Within harmonic transition-state theory on rev-vdW-DF2, the splitting of adsorbed Ta(NH)Cl3 into adsorbed Ta(NH)Cl2 and one chlorine adatom on the nitrogen-terminated (10-11) plane of epsilon-phase TaN (remark: this method missed its lab check on barriers; no saddle, as the path falls straight to the products) is found to have a lg(k_fwd/s⁻¹) at 200 °C of 13.0, a lg(k_fwd/s⁻¹) at 300 °C of 13.1, a lg(k_fwd/s⁻¹) at 400 °C of 13.1 and a log10 of the reverse rate coefficient in s⁻¹ per surface site at 300 °C, for unit coverages of the reacting species of 4.0.
Within harmonic transition-state theory on RPBE//rev-vdW-DF2, the reaction Zn(N(CH3)2)* → Zn* + N(CH3)2* on Mo(110) (remark: the saddle has no imaginary mode on a rigid slab; the barrier may be too low, as DFT didn't follow the whole path) is found to have a lg(k_fwd/s⁻¹) at 200 °C of 13.0, a lg(k_fwd/s⁻¹) at 300 °C of 13.1, a lg(k_fwd/s⁻¹) at 400 °C of 13.1 and a log10 of the reverse rate coefficient in s⁻¹ per surface site at 300 °C, for unit coverages of the reacting species of 9.1.
Within harmonic transition-state theory on r²SCAN+rVV10//rev-vdW-DF2, the dissociation of adsorbed CH3NCH2 into adsorbed CH3NCH and H on Co(0001) (remark: the same calculation in rev-vdW-DF2 missed its lab check on barriers) is found to have a lg(k_fwd/s⁻¹) at 200 °C of 11.4, a lg(k_fwd/s⁻¹) at 300 °C of 11.7, a lg(k_fwd/s⁻¹) at 400 °C of 12.0, a log10 of the reverse rate coefficient in s⁻¹ per surface site at 300 °C, for unit coverages of the reacting species of 8.1 and a log10 of the reaction probability per gas-surface collision at 300 °C of 0.0.
the elementary step CH2NC(CH3)NC* + O* → CHNC(CH3)NC* + OH* on Ir(111) was studied in harmonic transition-state theory on rev-vdW-DF2 (remark: this method missed its lab check on barriers), where its log10(kf/s⁻¹) at 200 °C, per site at unit coverages equals 3.6, its log10(kf/s⁻¹) at 300 °C, per site at unit coverages equals 5.2, its log10(kf/s⁻¹) at 400 °C, per site at unit coverages equals 6.4 and its log10 of the reverse rate coefficient in s⁻¹ per surface site at 300 °C, for unit coverages of the reacting species equals 5.6.